Calculated properties

formula; space group; theory; κL (Slack, 300 K) [W/mK]
Na2AgSb; Cmcm; Slack's formula on r2SCAN's elastic constants; 2.5
MgHgTe2; R3m; Slack's formula on r2SCAN's elastic constants; 1.4
rhombohedral TiTe7S16; No. 166; Slack's formula on r2SCAN+D3's elastic constants; 0.9
monoclinic SrGa2O4; No. 14; Slack's formula on r2SCAN's elastic constants; 1.2